DFT results

Task: estimate the DFT (LDA) result for V substituting for Ge in ZrGeO4 [I41/a] (1 in 8).
Answer: net spin magnetisation per cell 1 μ_B and largest atomic spin magnetic moment 0.987 μ_B

Task: estimate the DFT (r2SCAN) result for the (010) surface of Bi3AsSe3 [P21/m] (10.5 Å film).
Answer: CBM depth below vacuum 4.54 eV

Q: What does DFT (r2SCAN) give for a neutral native As interstitial (Asᵢ) in Ta₃As [P1, no. 1] (32-atom cell, As-rich)?
A: The defect formation energy is 3.71 eV.

Task: estimate the hybrid DFT (HSE06) result for neutral antisite Cd on the Pb sublattice (Cd(Pb)) (site 2 of 3) in Cd₃Pb₃S₅Se [P1, no. 1] (24-atom cell, from the pure elements).
Answer: defect formation energy -0.11 eV

Task: estimate the DFT (r2SCAN) result for a neutral Ni-site vacancy (V(Ni)) (next to 8 Al, 2 Co, 3 Ni and 1 Ru) in Al₆Ni₃Co₂Ru [Pmm2, no. 25] (24-atom cell) (remark: doubtful).
Answer: net spin magnetisation per cell 1.862 μ_B and largest atomic spin magnetic moment 0.659 μ_B

Task: estimate the PET-OMat-S (machine-learned potential) result for a neutral Ni-on-Ir antisite in CuNiIrS4 [Imma] (28-atom cell, from the pure elements).
Answer: defect formation energy 0.29 eV

Task: estimate the DFT (PBEsol) result for a neutral Pt-site vacancy (V(Pt)) in Ni₂PtSi₃ [R3m, no. 160] (24-atom cell).
Answer: DOS within ~0.4 eV of EF 0.408 states/eV per atom

Q: What does MACE-MPA-0 (machine-learned potential) give for a Cu-for-Ge substitution (Cu(Ge)) (site 2 of 3) in calcium metagermanate wollastonite [P1̄, no. 2] (1 in 6)?
A: The substitutional energy is 5.82 eV.

Q: What does r²SCAN+D3(BJ)-ATM give for a neutral Zn-site vacancy (V(Zn)) in Zn₂SrF₆ [C2/m, no. 12] (36-atom cell) (remark: doubtful)?
A: The net spin magnetisation per cell is 2 μ_B.

Q: What does DFT (PBEsol) give for a (100)-cut slab of VCaO₃ (about 8 Å thick)?
A: The workfunction is 3.74 eV.

Task: estimate the PBEsol+DMFT result for Ni₂SrSi₂N [I4/mmm, no. 139].
Answer: largest lasting magnetic moment of any d shell in the paramagnetic regime 0.047 μ_B and largest instantaneous d-shell magnetic moment 0.974 μ_B

Q: What does DFT (r2SCAN) give for the (100) surface of Hf2AlSi2 [Immm] (3.8 Å film) (remark: doubtful: the cells may differ in a second way, such as a distortion that only some of them made, so their differences needn't come from the stated change)?
A: The workfunction is 4.49 eV.

Q: What does SevenNet-l3i5 (machine-learned potential) give for a Ni-for-Pt substitution (Ni(Pt)) in fluorite-type Sn₂Pt [Fm3̄m, no. 225] (1 in 8)?
A: The substitutional energy is 0.83 eV.

Task: estimate the DFT (r2SCAN) result for the (110) surface of Ca4Au5In [P4/mmm] (10.1 Å film) (remark: doubtful).
Answer: DOS within ~0.2 eV of EF 0.645 states/eV per atom

Q: What does DFT (LDA) give for MnAgO₂ [C2/m, no. 12] (remark: not the ground state)?
A: The DOS within ~0.2 eV of EF is 0.163 states/eV per atom, the mean Fermi speed is 2.017 10⁵ m/s, the DOS spin polarization near EF is 7.22 % and the largest atomic spin magnetic moment is 3.527 μ_B.

Q: What does rMS-RPBEl give for WVB₂ [Amm2, no. 38]?
A: The calculated VBM–CBM gap is 0.00 eV.